crystal; case; functional; remark; initial-state O 1s binding-energy shift (relative to its element's mean in the defect-free film) [eV]; initial-state O 1s binding-energy shift (relative to the same atom without the defect) [eV]
amorphous phase of InGaZnO4 (270 K/ps quench); "O atom (bonded to 2 In and 2 Ga; 2.52 Å from the defect) at interstitial H (charge +1; as a hydroxyl; nearest metals Ga at 2.4 Å, In at 2.6 Å, In at 2.8 Å, Zn at 2.9 Å and Ga at 3.1 Å)"; r²SCAN; "not checked against measurements; a learned potential made the glass; without the cell's charged background, about 0.2 eV higher per unit of positive charge; with the core hole its sign may differ"; 0.14; 0.11
amorphous In-Zn oxide (In:Zn = 1:1); "O atom (bonded to 1 In and 4 Zn; 4.00 Å from the defect) at an O vacancy holding one H (charge +1; as H on metal; the missing O was bonded to 1 In and 3 Zn; nearest metals Zn at 1.9 Å, Zn at 2.0 Å, Zn at 2.2 Å, In at 2.4 Å and Zn at 3.0 Å)"; r²SCAN; "not checked against measurements; a learned potential made the glass; without the cell's charged background, about 0.2 eV higher per unit of positive charge; with the core hole its sign may differ"; -0.45; -0.08
amorphous mixed oxide of indium, gallium and zinc in the atomic proportions 3:1:2; "O atom (of a hydroxyl; neighbours In at 2.29 Å (which has 6 O), In at 2.32 Å (5 O), In at 2.37 Å (4 O); H at 0.977 Å; 0.98 Å from the defect) at interstitial H (charge -1; as a hydroxyl; nearest metals In at 2.7 Å, In at 2.8 Å, In at 2.8 Å, Ga at 2.9 Å and Zn at 3.3 Å)"; r²SCAN; "not checked against measurements; a learned potential made the glass; it may ionize in a larger cell; metals trap two of the electrons, and in HSE06 such forms are almost never as stable as charge +1; without the cell's charged background, about 0.2 eV higher per unit of positive charge; with the core hole its sign may differ"; 1.02; 1.46
amorphous mixed oxide of indium, gallium and zinc in the atomic proportions 4:1:1; "O atom (bonded to 3 In; 1.64 Å from the defect) at interstitial H (charge +1; as a hydroxyl; nearest metals Zn at 2.4 Å, In at 2.5 Å, In at 2.6 Å, In at 2.7 Å and In at 2.7 Å)"; r²SCAN; "not checked against measurements; a learned potential made the glass; without the cell's charged background, about 0.2 eV higher per unit of positive charge; with the core hole its sign may differ"; -0.51; 0.28
amorphous InGaO_x (In/Ga = 1/1); "O atom (bonded to 1 In and 2 Ga; to 2 In and 2 Ga without the defect; 2.81 Å from the defect) at an O vacancy holding one H (charge +1; as H on metal; the missing O was bonded to 2 In and 1 Ga; nearest metals Ga at 1.7 Å, In at 2.1 Å, In at 2.8 Å, Ga at 3.1 Å and Ga at 3.2 Å)"; r²SCAN; "not checked against measurements; a learned potential made the glass; without the cell's charged background, about 0.2 eV higher per unit of positive charge; with the core hole its sign may differ"; 0.71; 0.17
amorphous mixed oxide of indium, gallium and zinc in the atomic proportions 3:1:1; "O atom (bonded to 3 In and 1 Ga; 3.12 Å from the defect) at interstitial H (charge -1; as a hydroxyl; nearest metals In at 2.5 Å, In at 2.6 Å, In at 2.7 Å, Zn at 2.8 Å and In at 2.8 Å)"; r²SCAN; "not checked against measurements; a learned potential made the glass; metals trap two of the electrons, and in HSE06 such forms are almost never as stable as charge +1; includes a lasting rearrangement of the glass; without the cell's charged background, about 0.2 eV higher per unit of positive charge; with the core hole its sign may differ"; -0.02; 0.12
amorphous mixed oxide of indium, gallium and zinc in the atomic proportions 1:3:2; "O atom (bonded to 3 Ga and 1 Zn; 2.55 Å from the defect) at an O vacancy (charge +2; the missing O was bonded to 3 Ga; nearest metals Ga at 2.3 Å, Ga at 2.6 Å, Ga at 2.8 Å, Ga at 2.8 Å and Zn at 2.9 Å)"; r²SCAN; "not checked against measurements; a learned potential made the glass; without the cell's charged background, about 0.2 eV higher per unit of positive charge; with the core hole its sign may differ"; 0.39; 0.22
amorphous In-Ga-Zn oxide (In:Ga:Zn = 4:2:3); "O atom (neighbours In at 2.07 Å (which has 6 O), In at 2.08 Å (5 O), In at 2.19 Å (3 O); 3.32 Å from the defect) at an O vacancy holding one H (charge -1; as H on metal; the missing O was bonded to 3 In; nearest metals In at 1.4 Å, In at 2.1 Å, In at 2.3 Å, Zn at 2.9 Å and Zn at 3.3 Å)"; r²SCAN; "not checked against measurements; a learned potential made the glass; it may ionize in a larger cell; metals trap two of the electrons, and in HSE06 such forms are almost never as stable as charge +1; without the cell's charged background, about 0.2 eV higher per unit of positive charge; with the core hole its sign may differ"; -0.53; -0.34
amorphous In-Ga-Zn oxide (In:Ga:Zn = 1:1:2); "O atom (bonded to 1 In, 1 Ga and 2 Zn; 3.23 Å from the defect) at an O vacancy (charge 0; the missing O was bonded to 1 In, 1 Ga and 2 Zn; nearest metals In at 1.5 Å, Zn at 2.2 Å, Zn at 2.3 Å, Ga at 2.7 Å and Zn at 3.5 Å)"; r²SCAN; "not checked against measurements; a learned potential made the glass; with the core hole its sign may differ"; 0.10; -0.04
amorphous mixed oxide of indium, gallium and zinc in the atomic proportions 1:1:4; "O atom (bonded to 2 Ga and 2 Zn; 2.94 Å from the defect) at an O vacancy (charge +2; the missing O was bonded to 1 Ga and 3 Zn; nearest metals Zn at 2.2 Å, Zn at 2.4 Å, Ga at 2.4 Å, Zn at 2.6 Å and Ga at 3.1 Å)"; r²SCAN; "not checked against measurements; a learned potential made the glass; without the cell's charged background, about 0.2 eV higher per unit of positive charge; with the core hole its sign may differ"; 0.62; 0.17
amorphous-phase In2O3; "O atom (bonded to 3 In; 3.91 Å from the defect) at interstitial H (charge -1; as H on metal; nearest metals In at 1.8 Å, In at 1.9 Å, In at 3.2 Å, In at 3.3 Å and In at 3.4 Å)"; r²SCAN; "not checked against measurements; a learned potential made the glass; usually not the lowest form at this charge; includes a lasting rearrangement of the glass; without the cell's charged background, about 0.2 eV higher per unit of positive charge; with the core hole its sign may differ"; -0.26; -0.07
amorphous Ga2O3; "O atom (bonded to 3 Ga; 3.61 Å from the defect) at an O vacancy holding one H (charge -1; as H on metal; the missing O was bonded to 3 Ga; nearest metals Ga at 1.3 Å, Ga at 1.8 Å, Ga at 2.5 Å, Ga at 3.0 Å and Ga at 3.1 Å)"; r²SCAN; "not checked against measurements; a learned potential made the glass; metals trap two of the electrons, and in HSE06 such forms are almost never as stable as charge +1; without the cell's charged background, about 0.2 eV higher per unit of positive charge; with the core hole its sign may differ"; 0.35; -0.03
amorphous mixed oxide of indium, gallium and zinc in the atomic proportions 1:4:1; "O atom (bonded to 1 In and 2 Ga; 3.69 Å from the defect) at interstitial H (charge -1; as a hydroxyl; nearest metals Ga at 2.4 Å, Ga at 2.5 Å, Ga at 2.9 Å, In at 3.1 Å and Ga at 3.3 Å)"; r²SCAN; "not checked against measurements; a learned potential made the glass; metals trap two of the electrons, and in HSE06 such forms are almost never as stable as charge +1; without the cell's charged background, about 0.2 eV higher per unit of positive charge; with the core hole its sign may differ"; 0.26; -0.01
amorphous In-Ga-Zn oxide (In:Ga:Zn = 10:1:1); "O atom (bonded to 2 In and 1 Zn; 3.83 Å from the defect) at an O vacancy (charge +2; the missing O was bonded to 3 In; nearest metals In at 1.9 Å, In at 2.2 Å, In at 2.6 Å, In at 3.5 Å and In at 3.7 Å)"; r²SCAN; "not checked against measurements; a learned potential made the glass; the structure isn't a minimum in HSE06; includes a lasting rearrangement of the glass; without the cell's charged background, about 0.2 eV higher per unit of positive charge; with the core hole its sign may differ"; -0.61; -0.48
amorphous mixed oxide of indium, gallium and zinc in the atomic proportions 2:1:1; "O atom (bonded to 2 In and 2 Zn; 3.20 Å from the defect) at an O vacancy holding one H (charge +1; as H on metal; the missing O was bonded to 2 In and 2 Zn; nearest metals Zn at 2.0 Å, In at 2.2 Å, In at 2.2 Å, Zn at 2.5 Å and Zn at 3.5 Å)"; r²SCAN; "not checked against measurements; a learned potential made the glass; without the cell's charged background, about 0.2 eV higher per unit of positive charge; with the core hole its sign may differ"; 0.07; 0.18
amorphous InZnO_x (In/Zn = 1/2); "O atom (of a hydroxyl; neighbours In at 2.24 Å (which has 6 O), In at 2.26 Å (6 O), In at 2.28 Å (3 O); H at 1.005 Å; 1.0 Å from the defect) at interstitial H (charge -1; as a hydroxyl; nearest metals In at 2.6 Å, Zn at 2.7 Å, In at 2.8 Å, Zn at 2.8 Å and Zn at 2.9 Å)"; r²SCAN; "not checked against measurements; a learned potential made the glass; metals trap two of the electrons, and in HSE06 such forms are almost never as stable as charge +1; includes a lasting rearrangement of the glass; without the cell's charged background, about 0.2 eV higher per unit of positive charge; with the core hole its sign may differ"; 0.17; 0.47